Calculated properties

Crystal; Symmetry; System; Method; Remark; Result
CsNa2SbSe4; I-42m; P replacing Se, site fraction 1/16; PBEsol+D3(BJ); doubtful; calculated largest energy gap near the Fermi level 0.938 eV
KCNSe; P21/c; (010) face, film thickness 3.7 Å; LDA; -; conduction band minimum below the vacuum level 1.9 eV